Calculated properties

According to r²SCAN+rVV10, a surface Zn atom (bonded to 4 O; 1.3 Å below the adsorbate-free surface's top heavy atom; one of 2 alike) beside intact adsorbed BF3 on (0001) face of wurtzite-structure ZnO after hydroxylation, carrying 5.6 OH bridges per nm² (at a coverage of 0.92/nm²) (remark: the slab has an unscreened polarization field; a bond of the surface opens) has a smallest bond length d(Zn–O) of 1.98 Å and a maximum Zn–O bond length of 2.00 Å.